Computed values

Calculations on tetragonal Co1 Mn1 O6 Sr2 [P4/mmm, tetragonal] ((110) plane strained biaxially by -1.5%) with PET-OMat-S (machine-learned potential) yield a volume of 11.4 Å³/atom. With PET-OMat-S (machine-learned potential), we obtain for Fe3Al3S4O4 [R3m] a bulk modulus of 109 GPa. With RPBE, we obtain for HfSi2CGe2 [Cm] (remark: doubtful: it includes the strain energy of another functional's geometry) an energy of formation of 0.19 eV/atom. With DFT-PBE, we obtain for lautite (CuAsS) ((010) plane strained biaxially by +0.5%) a density of states within about 0.4 eV of the Fermi level of 0.101 states/eV per atom, an energy relative to the unstrained cell of 0.319 meV/atom and a mean in-plane stress, positive in tension of 0.609 GPa. Calculations on ZrTaNb4N6 [P3m1] with DFT (LDA) (remark: doubtful: it includes the strain energy of another functional's geometry) yield an energy of formation of -1.59 eV/atom. Calculations on B2 TmCd with DFT-PBEsol yield a net moment of 0.64 μB/atom. With DFT-PBEsol, we obtain for tetragonal trizinc diphosphide ((001) plane strained biaxially by +2%) a lattice constant a of 8.142 Å, a lattice constant c of 10.97 Å, a density of 4.713 g/cm³, a mean distance to the nearest neighbour of 2.354 Å, a shortest distance from P to its first shell of neighbours of 2.326 Å and a longest distance from P to its first shell of neighbours of 2.567 Å. In the lab, unstrained Zn3P2 (tetragonal, P42/nmc) shows a = 8.097, c = 11.45 Å and a density of 4.54 g/cm³ (X-ray). With DFT (LDA), we obtain for orthorhombic Al1 N4 Sc3 [Imm2, orthorhombic] an energy of formation of -2.04 eV/atom. Calculations on hexagonal lutetium orthoaluminate [P6₃/mmc, hexagonal] with HSE06@PBE yield a calculated smallest direct gap of 5.823 eV. With DFT-PBE, we obtain for CuBiOTe [P4/nmm] (+0.5% biaxial strain in the (001) plane) a strain normal to the (001) plane of -0.544 %. Calculations on orthorhombic Co1 Ni1 Pt2 [Cmmm, orthorhombic] (biaxially strained by +1.5% in the (100) plane, cell otherwise fixed) with PET-OMat-S (machine-learned potential) (remark: not the ground state) yield an energy relative to the unstrained cell of 8.179 meV/atom and a mean in-plane stress, positive in tension of 6.363 GPa. With HSE06@PBE, we obtain for trigonal Mg1 Te2 Zn1 [P3m1, trigonal] (biaxially strained by +2.4% in the (0001) plane, cell otherwise fixed) a calculated smallest direct gap of 2.061 eV. Calculations on orthorhombic Co3 Ge2 Pd2 Si3 [Cmmm, orthorhombic] with DFT-PBEsol yield a density of states within about 0.2 eV of the Fermi level of 0.528 states/eV per atom. With DFT-PBEsol, we obtain for SrZrPt2Bi2 [R3m] (+2.25% biaxial strain in the (0001) plane, other dimensions held) a calculated band gap of 0.00 eV. With HSE06@PBE, we obtain for t-hafnium dioxide ((001) plane strained biaxially by -2.4%) a calculated band gap of 6.41 eV. Measurements on unstrained HfO2 (phase not stated) find a band gap of 5.9 eV. With DFT-PBE, we obtain for TaAl5 [R-3c] a density of states within about 0.4 eV of the Fermi level of 0.273 states/eV per atom. Calculations on 15R-carborundum (strained +0.75% in shear between [0001] and [112̄0]) with GFN1-xTB (tight binding) (remark: doubtful) yield a mean electron mass of 0.54 m_e. When unstrained SiC (15R, R3m) is measured, the electron mass is 1 m_e. Calculations on monoclinic C1 Hf3 N2 [P2₁/m, monoclinic] with BLYP yield a density of states within about 0.4 eV of the Fermi level of 0.258 states/eV per atom. With MACE-MPA-0 (machine-learned potential), we obtain for TlAlCO [P63mc] an energy of formation of -0.24 eV/atom. With LAK, we obtain for trigonal N4 Nb2 Ta1 Zr1 [P3m1, trigonal] (remark: doubtful: it includes the strain energy of another functional's geometry) an energy of formation of -1.29 eV/atom. With DFT-PBE, we obtain for Pb3Zr2O7 [I4/mmm] a mean electron mass of 0.41 m_e. With DFT-PBEsol, we obtain for orthorhombic Mn1 Nb1 P1 [Pnma, orthorhombic] a net moment of 0.35 μB/atom. With WC, we obtain for tetragonal As1 Br1 Ni2 [P4̄m2, tetragonal] (remark: without LO-TO splitting) a top optical phonon of 331 cm-1. Calculations on cubic hafnium oxysulfide [P2₁3, cubic] with SCAN yield a volume of 15.0 Å³/atom. With SevenNet-0 (machine-learned potential), we obtain for TaRhCo2 [P4/mmm] a shear modulus (Hill average) of 53.92 GPa, a Young's modulus (Hill average) of 149.7 GPa, an elastic constant C11 of 304.4 GPa, an elastic constant C12 of 203.9 GPa, an elastic constant C13 of 185.4 GPa and an elastic constant C33 of 260.9 GPa. With HSEsol, we obtain for Ag2InScO4 [P-3m1] (-1% biaxial strain in the (0001) plane) a calculated smallest direct gap of 3.136 eV. With DFT-PBEsol, we obtain for orthorhombic F5 Fe4 O3 [Amm2, orthorhombic] (-2.25% [010] uniaxial strain, lateral dimensions fixed) (remark: doubtful) a density of states within about 0.4 eV of the Fermi level of 0.392 states/eV per atom and a spin polarisation near the Fermi level of -7.34 %. Calculations on cubic titanium nitride fluoride [F4̄3m, cubic] with PET-MAD-S 1.6 (machine-learned potential) yield an energy of formation of -2.06 eV/atom. With PET-OMAD-S+D3(BJ) (machine-learned potential), we obtain for tetragonal As2 Bi1 Ga3 [I4̄m2, tetragonal] an energy of formation of -0.10 eV/atom. With DFT-PBE, we obtain for Mo4Mn2Ru7 [R-3m] a largest spin moment on one atom of 3.610 μB. With MACE-MPA-0 (machine-learned potential), we obtain for cubic Ir1 Pt1 Si1 [F4̄3m, cubic] (remark: without LO-TO splitting) a top optical phonon of 330 cm-1. With DFT-PBE, we obtain for orthorhombic N2 Nb1 Ta1 [Pmm2, orthorhombic] a lowest optical phonon at the zone centre (negative if imaginary) of 202.3 cm⁻¹.